Simulation summary

Calculations on the neutral O vacancy (V_{O}) in ilmenite-type manganese metastannate (40-site supercell) with DFT-PBE yield a computed widest DOS gap near the Fermi level EF of 0.607 eV and a computed HOMO-LUMO energy gap ΔEHL of 0.607 eV.
With PW91, we obtain for the (112̄0) facet of rhombohedral germanium carbide (GeC) in R3̄m, rhombohedral (9.8 Å thick film) a work function of 4.56 eV.